First-principles data

r²SCAN+rVV10 predicts that a surface Cu atom (bonded to 9 Cu, and to O of the adsorbate; 0.1 Å above the adsorbate-free surface's top heavy atom; one of 3 alike) beside reacted N2O (split into N2 (on Cu) and O (on Cu)) on pristine copper (111) substrate (coverage 1.14 per nm²) (remark: other products may be lower) has a shortest bond length Cu-Cu of 2.46 Å, a longest bond length Cu-Cu of 2.68 Å and a bond length Cu-O (to the adsorbate) of 1.88 Å.
RPBE//rev-vdW-DF2 gives the reaction CH4* → CH3* + H* on Al/Ni-terminated NiAl(110) precovered with 8.5 CH3 per nm² (0.94 nm² cell) (remark: the barrier may be too high, as the path starts above the reactants' lowest state) an activation barrier from the adsorbed reactant of 3.10 eV, a reverse activation barrier from the separately adsorbed products of 0.80 eV, an energy of the transition state relative to the gas-phase reactant of 3.16 eV and an energy of the transition state less that on the clean surface, both relative to the gas of 1.44 eV.
rev-vdW-DF2//r²SCAN+rVV10 predicts that the reaction O-[C4H12NSi]* + WCl5 → O-WCl4* + [C4H12NSi]Cl at a full inhibitor layer of bis(dimethylamino)dimethylsilane (bound by SiMe2(NMe2)2 + H* → SiC4H12N* + C2H7N; 1.8 per nm²), less one molecule per cell, on amorphous Al2O3 film surface with an areal OH density of 7.2/nm² (1.11 nm² cell) (remark: not checked against measurements; one patch of a glass that a learned potential made; other bonds change too; the slab has a lower form) has a reaction energy (from the separated reactants to the adsorbed products) of -1.04 eV and a reaction energy (from the separated reactants to the separated products) of -0.75 eV.
ωB97M-V/SMD//B3LYP-D4 with no outer waters gives the aqueous species WOF5(OH)²⁻ (pentagonal bipyramidal, singlet) a HOMO energy of -10.548 eV, a LUMO energy (may be a diffuse state) of 0.879 eV, a continuum solvation energy of -846.1 kJ/mol and a dipole moment (about the center of mass) of 2.66 D.
ωB97M-V without VV10//ωB97X-D3(BJ) gives gaseous Cu(NEt2) (name: (diethylamido)copper) a dipole moment of 2.70 D.
ωB97M-V//ωB97X-D3(BJ) predicts that PF3 neutral loss (Mo(CO)(PF3)⁻ → Mo(CO)⁻, gas phase) (remark: not checked against measurements; a ground state's spin is unsure; spin-contaminated) has a dissociation energy at 0 K of 1.94 eV.
optB86b-vdW gives a parallel bilayer of InSe sliding from AbbA BccB to AbbA CaaC stacking (under a vertical pressure of 4 GPa, sites lettered from the bottom, anions in capitals) (remark: the same calculation in r2SCAN+rVV10 missed its lab check; sensitive to the choice of valence shells) a width of a shear domain wall (Frenkel-Kontorova model) of 1.83 nm.
transition-state theory on optB88-vdW//r²SCAN+rVV10 predicts that the reaction Hf(OtBu)4 → Hf(OtBu)3* + OtBu* (Hf(OtBu)4 = tetrakis(tert-butoxo)hafnium) at a full inhibitor layer of ethanol (bound by EtOH → C2H5O* + ½ H2; 6.7 per nm²), less one molecule per cell, on clean (110) surface of tungsten (1.48 nm² cell, gas at 10 Pa) (remark: not checked against measurements; a higher saddle may lie on the way; a product has no bond to the surface, and might desorb; an inhibitor lifts off the surface, over an unknown barrier; from a constrained structure, not a true saddle; includes a rearrangement of the surface; the inhibitors move aside, over an unknown barrier; the product can fall back, so it assumes a further step that takes 1 s; the reference layer relaxed to a lower form; with estimated vibrations) has a log10 of the net rate per site in s⁻¹, ignoring competing reactions (150 °C) of -26.3, a log10 of the net rate per site in s⁻¹, ignoring competing reactions (250 °C) of -25.5 and a log10 of the net rate per site in s⁻¹, ignoring competing reactions (350 °C) of -24.8.